First-principles data

Task: estimate the optB86b-vdW result for F$_{4}$Hg$_{3}$Tl$_{4}$ (Pmm2).
Answer: total magnetic moment per atom 0.00 μB per atom

Task: estimate the r2SCAN, of the electrons alone, at long wavelengths result for O$_{11}$SrTa$_{4}$ (P6$_{3}$22).
Answer: RI 2.185 and optical birefringence 0.062